First-principles data

[rVV10] orthorhombic Al3Ag5 (space group #65): density of electronic states g(E) within roughly 0.2 eV on either side of the Fermi level = 0.229 states/eV per atom
[TM] D022 Al3V, sheared by +2.25% between the [100] and [001] axes: density of electronic states g(E) within roughly 0.2 eV on either side of the Fermi level = 0.235 states/eV per atom, average electron speed at the Fermi level = 1.995 10⁵ m/s, E_strained − E_unstrained = 2.797 meV/atom, shear stress component = 2.446 GPa
[r2SCAN+SOC] Ca2RhCuGa (space group Imm2), at 1 GPa: density of electronic states g(E) within roughly 0.2 eV on either side of the Fermi level = 0.472 states/eV per atom
[LDA] tetragonal AuMgP (space group #129): density of electronic states g(E) within roughly 0.2 eV on either side of the Fermi level = 0.123 states/eV per atom
[HSE06] tetragonal Ga2PdCuSr (space group #119): density of electronic states g(E) within roughly 0.2 eV on either side of the Fermi level = 0.380 states/eV per atom
[HSE06] hexagonal ZrN (space group #189): density of electronic states g(E) within roughly 0.2 eV on either side of the Fermi level = 0.517 states/eV per atom
[r2SCAN] rhombohedral Zn3Ni3Ge (space group #166) (remark: doubtful): density of electronic states g(E) within roughly 0.2 eV on either side of the Fermi level = 0.476 states/eV per atom
[HISS] ScZrN2 (space group P4/mmm), -0.5% uniaxial strain along [110]: density of electronic states g(E) within roughly 0.2 eV on either side of the Fermi level = 0.174 states/eV per atom, average electron speed at the Fermi level = 10.94 10⁵ m/s, E_strained − E_unstrained = 0.379 meV/atom, uniaxial stress σ (positive in tension) = -2.425 GPa
[vdW-DF2] tetragonal CuRhMo2 (space group #123), in the Mo2RhPt lattice: density of electronic states g(E) within roughly 0.2 eV on either side of the Fermi level = 1.224 states/eV per atom, average electron speed at the Fermi level = 3.165 10⁵ m/s
[TM] tetragonal GaZn2Y3 (space group #123): density of electronic states g(E) within roughly 0.2 eV on either side of the Fermi level = 0.826 states/eV per atom
[r2SCAN] trigonal VZrTa3N5 (space group #156), in the Ta3NbVN5 lattice: density of electronic states g(E) within roughly 0.2 eV on either side of the Fermi level = 0.208 states/eV per atom
[r2SCAN] Ti4C2PSe (space group P-6m2): density of electronic states g(E) within roughly 0.2 eV on either side of the Fermi level = 0.395 states/eV per atom
[r2SCAN] orthorhombic MoTiNb2 (space group #35), in the Nb2WMo lattice: density of electronic states g(E) within roughly 0.2 eV on either side of the Fermi level = 1.250 states/eV per atom, average electron speed at the Fermi level = 3.511 10⁵ m/s, free-carrier plasma energy averaged over all directions = 5.965 eV, direction-averaged resistivity scaling figure of merit (ρ_0λ) = 6.517 10⁻¹⁶ Ω m²
[BLYP] tetragonal Mg2PbGeBi4 (space group #82): density of electronic states g(E) within roughly 0.2 eV on either side of the Fermi level = 0.152 states/eV per atom
[MS2] Sn7C (space group Pmm2), +1.5% uniaxial strain along [001]: density of electronic states g(E) within roughly 0.2 eV on either side of the Fermi level = 0.191 states/eV per atom
[r2SCAN] monoclinic RuGe2 (space group #12), uniaxial [100] strain of -0.5%: density of electronic states g(E) within roughly 0.2 eV on either side of the Fermi level = 0.195 states/eV per atom, E_strained − E_unstrained = 0.406 meV/atom, uniaxial stress σ (positive in tension) = -1.486 GPa
[WC] hexagonal GaPt2Sc (space group #194): density of electronic states g(E) within roughly 0.2 eV on either side of the Fermi level = 0.577 states/eV per atom
[PBEsol] RhNiZn2 (space group P4/mmm): density of electronic states g(E) within roughly 0.2 eV on either side of the Fermi level = 0.349 states/eV per atom, average electron speed at the Fermi level = 5.061 10⁵ m/s, shear modulus (VRH average) = 78.32 GPa, VRH-averaged elastic modulus E = 206.2 GPa, elastic stiffness constant C11 = 313.1 GPa, elastic stiffness constant C12 = 82.77 GPa
[r2SCAN+SOC] rhombohedral AlPdSrBa (space group #160): density of electronic states g(E) within roughly 0.2 eV on either side of the Fermi level = 0.956 states/eV per atom, average electron speed at the Fermi level = 3.162 10⁵ m/s
[r2SCAN] orthorhombic ordered SmAgZn0.5Hg0.5Ga2 (space group #21): density of electronic states g(E) within roughly 0.2 eV on either side of the Fermi level = 0.886 states/eV per atom, near-E_F spin polarization = 51.16 %, maximum spin magnetic moment on a single atom = 5.644 Bohr magnetons
[LDA+U] VO2 (space group Fm-3m), on the lattice of CrO2: density of electronic states g(E) within roughly 0.2 eV on either side of the Fermi level = 0.574 states/eV per atom, average electron speed at the Fermi level = 1.952 10⁵ m/s, near-E_F spin polarization = 93.59 %, maximum spin magnetic moment on a single atom = 1.233 Bohr magnetons
[r2SCAN] Ga3Al2AsBi4 (space group Imm2): density of electronic states g(E) within roughly 0.2 eV on either side of the Fermi level = 0.031 states/eV per atom
[r2SCAN] rhombohedral Cd3N2 (space group #167): density of electronic states g(E) within roughly 0.2 eV on either side of the Fermi level = 0.120 states/eV per atom
[HSE06] Rh2ZnB2 (space group I4/mmm): density of electronic states g(E) within roughly 0.2 eV on either side of the Fermi level = 0.156 states/eV per atom